{"compound": "rock-salt SmS", "space_group": "Fm-3m", "system": "4f electrons in the valence", "experiment": "C44 = 26.9 GPa (cubic)", "method": "B3LYP", "elastic constant C33 [GPa]": 108, "elastic constant C44 [GPa]": 27.0, "elastic constant C66 [GPa]": 27.0}
{"compound": "hexagonal FeGe", "space_group": "P6/mmm, No. 191", "method": "revPBE+D3", "formation energy [eV/atom]": -0.19}